Simulation summary

rev-vdW-DF2 predicts that Hf3In8Ta (space group I4/mmm, tetragonal) (remark: doubtful: it includes the strain energy of another functional's geometry) has a ΔHf of 0.0 eV atom⁻¹. optB88-vdW gives GeO4Zr (space group I4_1/amd, tetragonal) a ΔHf of -2.7 eV atom⁻¹. PET-OMAD-S (machine-learned potential) predicts that Cd4SSeTe2 (space group Amm2) has a ΔHf of -0.5 eV atom⁻¹. DFT-HSE06 gives Pd2Si (space group Fm-3m, cubic) a ΔHf of -0.8 eV atom⁻¹. Measurements on Pd2Si (P-62m) find a formation enthalpy of -240 kJ/mol (298 K). r2SCAN+rVV10 gives Sr4PbO5 (space group I4) (remark: doubtful: it includes the strain energy of another functional's geometry) a ΔHf of -2.7 eV atom⁻¹. LAK gives Cd2InLiSeTe3 (space group Cm, monoclinic) (remark: doubtful: it includes the strain energy of another functional's geometry) a ΔHf of -0.8 eV atom⁻¹. DFT (LDA) gives Hg2SeTe2Zn (space group Cm, monoclinic) (remark: doubtful: it includes the strain energy of another functional's geometry) a ΔHf of -0.2 eV atom⁻¹. WC gives C5Mo2NbW2 (space group P3m1, trigonal) (remark: doubtful: it includes the strain energy of another functional's geometry) a ΔHf of -0.3 eV atom⁻¹. WC gives Rb2LiYI6 (space group Fm-3m) a ΔHf of -1.7 eV atom⁻¹. optPBE-vdW gives C4HfNb2W (space group Pmmm, orthorhombic) a ΔHf of -0.6 eV atom⁻¹. DFT-HSE06 gives Al3BPSb3 (space group R3m, rhombohedral) a ΔHf of 0.1 eV atom⁻¹. DFT (LDA) gives AlHfNi6 (space group P4/mmm, tetragonal) a ΔHf of -0.5 eV atom⁻¹. rSCAN gives AlAsIn3Sb3 (space group Cm, monoclinic) (remark: doubtful: it includes the strain energy of another functional's geometry) a ΔHf of -0.3 eV atom⁻¹. SevenNet-l3i5 (machine-learned potential) gives CaHgSe2 (space group R-3m, rhombohedral) a ΔHf of -0.9 eV atom⁻¹. DFT (LDA) gives S2SeSn5Te2 (space group C2/m, monoclinic) (remark: doubtful: it includes the strain energy of another functional's geometry) a ΔHf of -0.4 eV atom⁻¹. PET-OMat-S (machine-learned potential) gives Hf2Ta2C3N (space group Pmmm) a ΔHf of -1.0 eV atom⁻¹. DFT (LDA) gives AgPtSr6 (space group Amm2, orthorhombic) a ΔHf of -0.4 eV atom⁻¹. DFT (LDA) predicts that In4AlSbP4 (space group Imm2) has a ΔHf of -0.2 eV atom⁻¹. DFT (LDA) predicts that BeMg3S4 (space group P-43m, cubic) has a ΔHf of -1.4 eV atom⁻¹. MACE-MPA-0 (machine-learned potential) gives GaO4Ta (space group C2/m, monoclinic) a ΔHf of -2.6 eV atom⁻¹. RPA@r2SCAN predicts that Br2IRb (space group R-3m, rhombohedral) has a ΔHf of -1.2 eV atom⁻¹. r2SCAN+rVV10 predicts that Al5Ga3Sb8 (space group R3m, rhombohedral) (remark: doubtful: it includes the strain energy of another functional's geometry) has a ΔHf of -0.2 eV atom⁻¹. DFT-r2SCAN gives Cu2NaPSSe3 (space group Cm, monoclinic) a ΔHf of -0.5 eV atom⁻¹. DFT-r2SCAN predicts that RhSrZn (space group Imma, orthorhombic) has a ΔHf of -0.4 eV atom⁻¹.